Crystal, Functional, Si-C bond length in the transition state (breaking bond) [angstrom], "abs(ν_imag) at the TS, rigid slab [cm⁻¹]", Transition-state net Bader charge of the adsorbate [e], Change in forward activation energy on including zero-point energy [eV]
reaction Si(CH3)2(N(CH3)2)* → Si(CH3)(N(CH3)2)* + CH3* on W(110), rev-vdW-DF2, 2.36, 228, -0.45, -0.05
decomposition of surface-bound cyclo[CH(SiH)CHCHCHCH] to surface cyclopentadienyl and surface SiH on CoSi2(110) terminated by both Co and Si, rev-vdW-DF2, 2.55, 131, -0.44, -0.06